compound & symmetry & system & method & result \\
\hline
BaFe$_{2}$H$_{6}$ & P6/mmm & - & DFT (PBEsol) & incompressibility 67 GPa \\
CaLaSi$_{2}$ & Cmcm & (001) surface, 13.1 Å slab & r2SCAN meta-GGA & mean nearest-neighbour distance 2.730 Å; film thickness measured between the outermost atomic centers 11.99 Å; shortest interatomic distance 2.368 Å \\
VWMoRu & F-43m & Hf substituting for V, 1 in 8 & r2SCAN meta-GGA & lattice parameter along the a axis 6.186 Å; average distance from the dopant site to its 8 nearest neighbors 2.729 Å; relative change in volume per atom 1.439 % \\
PtTe$_{5}$ & P2/m & - & HISS & calculated band gap 0.00 eV \\